Computed values

According to RPBE//rev-vdW-DF2, Cp(ads) + O(ads) → cyclo[CCHCHCHCH](ads) + OH(ads) on the Pt(111) surface (remark: not checked against measurements) has a reaction energy (each species adsorbed separately) of 0.78 eV.
According to RPBE//rev-vdW-DF2, the reaction CCHCHCHCHC* → 2 CHCHC* on Si/Ti-terminated C54-TiSi2(131) (axes a < b < c) (remark: not checked against measurements) has a reaction energy (each species adsorbed separately) of -0.24 eV.
According to RPBE//rev-vdW-DF2, the reaction Al(EtCp)I* → AlI* + (EtCp)* on Al-terminated NiAl(100) (remark: this method puts whole depositions too far uphill; an adsorbate's ring lies on the surface, and has nearly left its metal) has a reaction energy (each species adsorbed separately) of -1.46 eV.
At the r2SCAN+rVV10//rev-vdW-DF2 level, the surface reaction IrF_ad → Ir_ad + F_ad on N/Ir(111) (N precoverage 3.9 atoms nm⁻²) (surface cell area 1.03 nm²) (remark: this method puts whole depositions too far uphill) shows a reaction energy (each species adsorbed separately) of 1.17 eV.
At the optB88-vdW//rev-vdW-DF2 level, the elementary step CHCCH* → CHC* + CH* on HfN(100) with mixed Hf/N termination (remark: not checked against measurements) shows a reaction energy (each species adsorbed separately) of 1.36 eV.
According to rev-vdW-DF2 on r2SCAN+rVV10 geometries, the reaction Zn-O + CH3OH → Zn-OCH3 + H-O of one molecule with one Zn-O bond in InGaZnO4 (amorphous) (at a representative 1.95 Å Zn–O bond, attacked Zn coordinated by 4 O, leaving O by 2 Zn and 2 In at 93°, 93° and 127° to the bond) (remark: the same calculation in r2SCAN+rVV10 missed its lab check on reaction energies; a learned potential made the glass; other bonds change too; the search is unsure in glasses with a metal; the molecule falls apart with no barrier; the attacked bond doesn't fully break; includes a lasting rearrangement of the glass) has a reaction energy (from the free gas and the empty glass, negative if favourable) of 2.86 eV.
According to PBE0-D3(BJ) on r2SCAN+rVV10 geometries, the reaction Si-O + CH3OH → Si-OCH3 + H-O of one molecule with one Si-O bond in Si30C10O55H30 model of organosilicate glass (SiCOH) with a methyl-to-silicon ratio of 1:3 (for one representative 1.62 Å Si–O bond, attacked Si coordinated by 4 O, leaving O by 2 Si, Si–O–Si angle 136°) (remark: the same calculation in r2SCAN+rVV10 missed its lab check on reaction energies; the glass is a bond-switching model) has a reaction energy (from the free gas and the empty glass, negative if favourable) of 0.81 eV.
According to optB88-vdW//rev-vdW-DF2, the reaction HCOOH* → CHOH* + O* on Ru(0001) precovered with 1.3 DMPD per nm² (1.59 nm² cell, dmpd: 2,4-dimethylpentadienyl) (remark: not checked against measurements; an adsorbed state may be short-lived) has a reaction energy (each species adsorbed separately) of -0.29 eV.
According to RPBE//r2SCAN+rVV10, the etch step *ReF4 + *F → ReF5(g) (the Re is an adatom, and takes F from the terrace) on (0001) surface of rhenium carrying 3.8 F per nm² on the terrace (1.05 nm² surface cell) (remark: not checked against measurements) has a reaction energy (to the adsorbed products, before desorption) of 1.22 eV and a reaction energy (to the adsorbed product in its lowest form found) of 0.55 eV.
According to PBE0-D3(BJ) on r2SCAN+rVV10 geometries, the reaction Si-N + HCl → Si-Cl + H-N of one molecule with one Si-N bond in Hf2Si2O5N2 (amorphous) (for one 1.7 Å bond between the attacked Si (bound to 3 O, 1 N) and the leaving N (bound to 2 Si, 2 Hf, at 88°, 121° and 142° to the bond), selected for a low-energy transition state) (remark: the same calculation in r2SCAN+rVV10 missed its lab check on reaction energies; a learned potential made the glass; the search is unsure in glasses with a metal; the attacked bond doesn't fully break) has a reaction energy (from the free gas and the empty glass, negative if favourable) of 0.35 eV.
According to RPBE//r2SCAN+rVV10, the reaction O-H* + SnMe(NMe2)3 → O-Sn(NMe2)3* + CH4 (first ligand exchange) on hydroxylated rutile SnO2(110) at terminal and bridging OH coverages of 4.7 and 4.7 per nm² (1.29 nm² surface cell) (remark: not checked against measurements; other bonds change too; sensitive to the slab's thickness) has a reaction energy (from the separated reactants to the separated products) of -0.13 eV, a reaction energy (from the separated reactants to the adsorbed products, before desorption) of 0.03 eV and a desorption energy of the gaseous product of -0.16 eV.
At the rev-vdW-DF2 level, the reaction Al(dmap)(CH3)* → Al(CH3)* + dmap* on Al/Cu-terminated η2-CuAl(001) (axes b < c < a) (dmap: 1-dimethylamino-2-propoxide) (remark: this method puts whole depositions too far uphill) shows a reaction energy (each species adsorbed separately) of 0.34 eV.
At the r2SCAN+rVV10 level, the reaction SiH2Cl* → SiH2* + Cl* (decomposition of an adsorbed fragment; the group's Cl moves to a surface Si atom that is three or more bonds from its site, and its Si atom bonds to a surface Si atom that is two bonds from its site) at the two atoms of one dimer (Si-SiH2Cl and Si-Cl) on otherwise clean 2×1-reconstructed Si(001) under an in-plane strain of −1.5% (2.29 nm² surface cell) (remark: not checked against measurements; a state with two lone dangling bonds may have a lower, spin-polarized form; the reference surface relaxed to a lower form) shows a reaction energy of -0.57 eV.
At the optB88-vdW//rev-vdW-DF2 level, the elementary step CNH* → NH* + C* on Ti5Si3(0001) with mixed Si/Ti termination (remark: not checked against measurements; the program warned about an electronic state; an adsorbed atom has sunk below the surface) shows a reaction energy (each species adsorbed separately) of -3.38 eV.
At the optB88-vdW//rev-vdW-DF2 level, the reaction SiHCl* → SiH* + Cl* on Ni/Si-terminated NiSi(010) (axes b < a < c) (remark: not checked against measurements) shows a reaction energy (each species adsorbed separately) of -0.19 eV.
According to RPBE//rev-vdW-DF2, the reaction TaH(Cp)* → TaH* + (Cp)* on N-terminated ε-TaN(10-11) (remark: this method puts whole depositions too far uphill) has a reaction energy (each species adsorbed separately) of 1.81 eV.
At the r2SCAN+rVV10 level, the reaction O-VO(OiPr)2* + O → O-VO(OiPr)(OCMe2)* + OH (hydrogen abstraction by a radical; following O-H* + VO(OiPr)3 → O-VO(OiPr)2* + iPrOH; the grafted V is bonded to one O of the surface) on silanol-terminated SiO2(101) in the α-cristobalite structure, α_OH = 4.9 OH/nm² (single silanols only) (1.63 nm² surface cell) (remark: not checked against measurements) shows a reaction energy (from the separated reactants to the separated products) of -1.34 eV.
At the rev-vdW-DF2 level, the reaction C2H4* → 2 CH2* on Al/Ru-terminated RuAl(110) (remark: not checked against measurements) shows a reaction energy (each species adsorbed separately) of 0.30 eV.
At the optB88-vdW//rev-vdW-DF2 level, the reaction MoI4* + SiI3* → MoI3* + SiI4* on Mo/Si-terminated tetragonal MoSi2(110) (remark: this method puts whole depositions too far uphill) shows a reaction energy (each species adsorbed separately) of 1.06 eV.
According to r2SCAN+rVV10//rev-vdW-DF2, the reaction Ta(Cp)* → Ta* + (Cp)* on Si-terminated TaSi2(10-12) precovered with 15.7 Si per nm² (surface cell area 1.53 nm²) (remark: this method puts whole depositions too far uphill; the surface itself rearranges; the layer rearranges into a lower form than its reference; an adsorbed state may be short-lived; the layer has a lower arrangement that the search missed; the layer is metastable) has a reaction energy (each species adsorbed separately) of 1.15 eV.
At the r2SCAN+rVV10//rev-vdW-DF2 level, the elementary step Al(C2H5)F* + * → AlF* + C2H5* on Al-terminated Ni2Al3(10-11) (remark: this method puts whole depositions too far uphill) shows a reaction energy (each species adsorbed separately) of -0.26 eV.
According to rev-vdW-DF2, the reaction SiCl4* → SiCl3* + Cl* on Rh(100) (remark: not checked against measurements) has a reaction energy (each species adsorbed separately) of -2.20 eV.
At the r2SCAN on r2SCAN+rVV10 geometries level, the reaction Se-Se + HCl → Se-Cl + H-Se of one molecule with one Se-Se bond in As2Se3 (amorphous) (averaged over 2 representative bonds) (remark: the same calculation in r2SCAN+rVV10 missed its lab check on reaction energies; a learned potential made the glass; many such bonds gave no path; includes a settling of the glass itself; at some sites it includes a settling of the glass itself) shows a reaction energy (from the free gas and the empty glass, negative if favourable) of 0.93 eV.
According to r2SCAN+rVV10//rev-vdW-DF2, the surface step Si3H8* + Cl* → SiH3SiH2SiH2* + HCl* on Si-terminated tetragonal WSi2(112) with 8.0 Cl per nm² already adsorbed (surface cell area 1.24 nm²) (remark: not checked against measurements; the surface itself rearranges; the layer rearranges into a lower form than its reference; the layer has a lower arrangement that the search missed; may include a further rebuilding of the surface) has a reaction energy (each species adsorbed separately) of 1.08 eV.